Calculated properties

## Mg-In compound Mg5In3 in Cmmm, #65
r²SCAN results
bulk modulus: 46 GPa

## bismuth cadmium sulfide (Bi2CdS4) in C2/m, #12
r2SCAN+rVV10 results
shear modulus: 18.0 GPa
Young's modulus: 47.1 GPa
Poisson ratio: 0.31
density: 6.41 g/cm³
hydrostatic bulk modulus: 40.2 GPa
universal anisotropy index: 2.3

## Ti-Rh-Pd-Ga compound Ti2RhPdGa2 in P-6m2, #187
r²SCAN results
shear modulus: 49.0 GPa
Young's modulus: 134 GPa
Poisson ratio: 0.37
density: 8.35 g/cm³
hydrostatic bulk modulus: 163 GPa
universal anisotropy index: 1.6

## Fe-Ir-Cu-Ga compound FeIrCuGa in F-43m, #216
r²SCAN results
nearest neighbours (Fe–Cu): 2.57 Å
nearest neighbours (Fe–Ir): 2.57 Å
nearest neighbours (Ir–Ga): 2.57 Å